First-principles data

We ran DFT (PBEsol) on A15 Nb3Si (Pm-3n, #223) (+0.5% uniaxial strain parallel to [110]) and found that its electronic DOS in a window of about ±0.2 eV centered on the Fermi energy is 1.316 states/eV per atom, its E_strain is 0.283 meV atom⁻¹ and its σ (uniaxial, tension positive) is 1.063 GPa. We ran DFT (PBEsol) on Sn4Zn2S3Se3 (P3m1) (on the lattice of Hg4Zn2S3Se3) (remark: without LO-TO splitting) and found that its highest Γ-point phonon frequency is 308 cm^-1. When C4 Hf1 Mo2 Ta1 (Cmmm, #65) is calculated with r2SCAN+SOC, the electronic DOS in a window of about ±0.2 eV centered on the Fermi energy is 0.412 states/eV per atom. We ran r2SCAN+D3(BJ)+SOC on Al2 Sc3 Zn1 (P4/mmm, #123) and found that its electronic DOS in a window of about ±0.4 eV centered on the Fermi energy is 0.511 states/eV per atom.